First-principles data

| Formula | Space group | Theory | Remark | Highest zone-center phonon frequency [cm⁻¹] |
|---|---|---|---|---|
| Mo2Sn3Ge | Fmm2, no. 42 | DFT-r2SCAN | without LO-TO splitting | 237 |